We ran r2SCAN meta-GGA on Cr substituting for Zn (site 3 of 3) in 6H-ZnS (P63mc) (1 in 18) and found that its cell parameter a is 3.810 Å, its unit cell dimension c is 18.77 Å, its mean dopant-site bond length (CN = 4) is 2.384 Å and its volume change per atom is 0.484 %. When the (101) surface of MgCu2Zn4 (I4/mmm) (7.7 Å film) is calculated with DFT (PBEsol), the electronic density of states near the Fermi level (within about 0.2 eV) is 0.370 states/eV per atom. We ran rVV10 on HfSe$_{2}$TaTe$_{2}$ (Cm) (remark: without LO-TO splitting) and found that its highest optical phonon frequency at Γ is 212 cm-1. When Cl substituting for O (site 3 of 3) in Y2V2O7 (C2/m) (1 in 21) is calculated with r²SCAN0, the computed energy of the lowest unoccupied state relative to the highest occupied state is 2.188 eV, the total magnetization of the cell is 7 μB and the maximum atom-resolved spin moment is 1.456 μB.